{"formula": "amorphous Al35Si26Mg23B16 oxynitride with 47% N", "xc": "r2SCAN+rVV10", "remark": "a learned potential made the glass", "average bond distance [Å]": 1.823, "energy of formation [eV/atom]": -2.09}
{"formula": "a-Ge0.23Sb0.12Se0.65", "xc": "r2SCAN with HSE06's shift", "remark": "a learned potential made the glass; this method failed a lab check: Tauc gap, between like materials", "calculated Tauc band gap [eV]": 1.69}
{"formula": "Fe0.52Co0.17B0.31 amorphous alloy", "xc": "DFT-r2SCAN", "remark": "a learned potential made the glass", "density (d) [g/cm3]": 7.333, "mean number of nearest neighbours": 11.9, "average bond distance [Å]": 2.396, "energy of formation [eV/atom]": -0.0341}
{"formula": "amorphous Al89Si11 oxynitride with 29% N", "xc": "DFT-r2SCAN", "remark": "a learned potential made the glass", "DC dielectric constant": 9.18}
{"formula": "a-SiAlCaOxNy (Si:Al:Ca = 62:22:16, O:N = 54:46)", "xc": "r2SCAN with HSE06's shift", "remark": "a learned potential made the glass", "calculated Tauc band gap [eV]": 5.28, "index of refraction at 633 nm": 1.812}
{"formula": "a-Ti0.54Sr0.46O1.54", "xc": "r2SCAN+rVV10", "remark": "a learned potential made the glass", "density (d) [g/cm3]": 4.186, "Young's modulus E [GPa]": 78.7, "⟨CN_cation⟩": 6.12, "average bond distance [Å]": 2.278, "energy of formation [eV/atom]": -3.37}
{"formula": "a-Ga0.12Ge0.23Sb0.24Se0.41", "xc": "DFT-HSE06", "remark": "a learned potential made the glass", "calculated band gap (tail states excluded) [eV]": 1.49}
{"formula": "amorphous Si72Zr23P5 oxide", "xc": "DFT-r2SCAN", "remark": "a learned potential made the glass", "DC dielectric constant": 5.77}
{"formula": "a-Ti0.48Nb0.36Ta0.16O2.26", "xc": "r2SCAN+rVV10", "remark": "a learned potential made the glass", "density (d) [g/cm3]": 4.825, "Young's modulus E [GPa]": 95.2, "⟨CN_cation⟩": 5.62, "average bond distance [Å]": 1.953, "energy of formation [eV/atom]": -3.07}
{"formula": "a-AlSiOxNy (Al:Si = 69:31, O:N = 79:21)", "xc": "r2SCAN with HSE06's shift", "remark": "a learned potential made the glass", "calculated Tauc band gap [eV]": 5.33, "index of refraction at 633 nm": 1.726}
{"formula": "Mo0.73Al0.27 amorphous alloy", "xc": "DFT-r2SCAN", "remark": "a learned potential made the glass", "density (d) [g/cm3]": 8.167, "mean number of nearest neighbours": 12.7, "average bond distance [Å]": 2.837, "energy of formation [eV/atom]": 0.0982}
{"formula": "non-crystalline 34.6In2O3·46.2SnO2·11.5Ga2O3·7.7Al2O3", "xc": "DFT-r2SCAN", "remark": "a learned potential made the glass", "DC dielectric constant": 15.3}
{"formula": "a-Ta0.92Ge0.08O2.46", "xc": "DFT-r2SCAN", "remark": "a learned potential made the glass", "DC dielectric constant": 18.4}
{"formula": "amorphous Ta78Hf22 oxide", "xc": "DFT-r2SCAN", "remark": "a learned potential made the glass", "DC dielectric constant": 18.6}
{"formula": "amorphous Ta56Y44 oxide", "xc": "DFT-r2SCAN", "remark": "a learned potential made the glass", "DC dielectric constant": 17.8}
{"formula": "a-Ga0.16Ge0.4Sb0.11Te0.33", "xc": "r2SCAN+rVV10", "remark": "a learned potential made the glass", "density (d) [g/cm3]": 5.482, "Young's modulus E [GPa]": 43.2, "mean number of nearest neighbours": 3.39, "average bond distance [Å]": 2.627, "energy of formation [eV/atom]": 0.00466}
{"formula": "amorphous In59Zn22Si19 oxide", "xc": "DFT-r2SCAN", "remark": "a learned potential made the glass", "DC dielectric constant": 14.2}
{"formula": "a-SiAlYOxNy (Si:Al:Y = 64:31:5, O:N = 42:58)", "xc": "r2SCAN+rVV10", "remark": "a learned potential made the glass", "density (d) [g/cm3]": 3.150, "Young's modulus E [GPa]": 178, "⟨CN_cation⟩": 4.24, "average bond distance [Å]": 1.814, "energy of formation [eV/atom]": -1.93}
{"formula": "a-HfAlOxNy (Hf:Al = 90:10, O:N = 55:45)", "xc": "r2SCAN with HSE06's shift", "remark": "a learned potential made the glass", "calculated Tauc band gap [eV]": 3.40, "index of refraction at 633 nm": 2.393}
{"formula": "a-SiBAlOxNy (Si:B:Al = 72:20:8, O:N = 54:46)", "xc": "DFT-r2SCAN", "remark": "a learned potential made the glass", "DC dielectric constant": 5.78}
{"formula": "a-SiZrOxNy (Si:Zr = 75:25, O:N = 86:14)", "xc": "DFT-r2SCAN", "remark": "a learned potential made the glass", "DC dielectric constant": 7.09}
{"formula": "a-Al0.26Hf0.25Zr0.25Ti0.24O1.87", "xc": "r2SCAN+rVV10", "remark": "a learned potential made the glass", "density (d) [g/cm3]": 5.729, "Young's modulus E [GPa]": 136, "⟨CN_cation⟩": 5.75, "average bond distance [Å]": 2.014, "energy of formation [eV/atom]": -3.47}
{"formula": "amorphous Hf50Y25Al17Si8 oxynitride with 44% N", "xc": "r2SCAN with HSE06's shift", "remark": "a learned potential made the glass", "calculated Tauc band gap [eV]": 3.58, "index of refraction at 633 nm": 2.250}
{"formula": "a-Al0.32Ta0.07Te0.61O1.875", "xc": "r2SCAN with HSE06's shift", "remark": "a learned potential made the glass", "calculated Tauc band gap [eV]": 4.00, "index of refraction at 633 nm": 1.986}
{"formula": "a-Ta0.45Hf0.33Al0.22O2.115", "xc": "DFT-r2SCAN", "remark": "a learned potential made the glass", "DC dielectric constant": 16.0}
{"formula": "non-crystalline 38.9ZnO·29.2MgO·23.8SnO2·8.1In2O3", "xc": "DFT-r2SCAN", "remark": "a learned potential made the glass", "DC dielectric constant": 12.8}
{"formula": "a-Si0.115As0.48Se0.405", "xc": "r2SCAN+D3", "remark": "a learned potential made the glass", "ΔEf [eV/atom]": -0.0689}
{"formula": "a-Hf0.54Ba0.46O1.54", "xc": "r2SCAN+rVV10", "remark": "a learned potential made the glass", "density (d) [g/cm3]": 7.018, "Young's modulus E [GPa]": 62.6, "⟨CN_cation⟩": 6.15, "average bond distance [Å]": 2.420, "energy of formation [eV/atom]": -3.49}
{"formula": "a-As0.31Se0.28S0.41", "xc": "r2SCAN with HSE06's shift", "remark": "a learned potential made the glass", "index of refraction at 1550 nm": 2.561}
{"formula": "a-Ge0.06Sb0.29Te0.45Se0.2", "xc": "r2SCAN with HSE06's shift", "remark": "a learned potential made the glass", "index of refraction at 1550 nm": 4.376}
{"formula": "a-Sn0.59Zn0.25Mg0.1W0.06O1.71", "xc": "r2SCAN+rVV10", "remark": "a learned potential made the glass", "density (d) [g/cm3]": 6.247, "Young's modulus E [GPa]": 116, "⟨CN_cation⟩": 5.39, "average bond distance [Å]": 2.036, "energy of formation [eV/atom]": -1.86}
{"formula": "a-Zr0.34Hf0.33Y0.33O1.835", "xc": "DFT-r2SCAN", "remark": "a learned potential made the glass", "DC dielectric constant": 18.8}